Calculated properties

When Al3C5Hf3 [P63/mmc, #194] is calculated with r²SCAN, with independent particles, the optical constant k of the film at 248 nm is 1.43 and the real part of the film's complex refractive index at 248 nm is 2.78.